Simulation summary

Sn4MgZnO6 (Pm) | AK13 | strong-absorption onset (α = 10 μm⁻¹): 2.570 eV | spectral reflectance at 589 nm: 18.27 % | RI at 589 nm: 2.493 | 589 nm extinction coefficient: 0.012 | RI at 193 nm: 1.706 | 193 nm extinction coefficient: 0.888
Au1 Bi2 Sb1 (R$\bar{3}$m), neutral vacancy on the antimony sublattice, 28-site supercell | PBEsol | density of states N(E) averaged over approximately E$_F$ ± 0.4 eV: 0.477 states/eV per atom
rock-salt PbS, tungsten incorporated on the lead sublattice, 1-in-16 replacement | r2SCAN (remark: doubtful: the moment doesn't fit the electron count, so bands are partly filled on this k-mesh) | net μ$_{spin}$ per cell: 3.334 μB | largest local spin magnetic moment μ$_{spin}$: 2.040 μB
Mo5 W4 (I4/mmm) | PBEsol | C$_{33}$: 513.4 GPa | C$_{44}$: 126.7 GPa | Hill-averaged Poisson ratio: 0.298
In2Po5 (C2/m) | r²SCAN+D3(BJ) | hole effective mass m$_h$* harmonically averaged over directions: 0.441 m₀
Ag1 C4 N3 (Ima2), palladium incorporated on the silver sublattice, 1-in-4 replacement | rVV10 | net μ$_{spin}$ per cell: 1 μB | largest local spin magnetic moment μ$_{spin}$: 0.544 μB
Sc4ZrN5 (Immm), (010) surface, 6.7 Å film | HSE12s (remark: doubtful) | electron work function: 1.9 eV
ErPd2Sn (Fm-3m), (110) surface, 9.4 Å film | PBEsol | calculated E$_{gap}$: 0.0 eV [lab value: bulk ErPd2Sn (Fm-3m): band gap = 0 eV (a metal, no gap)]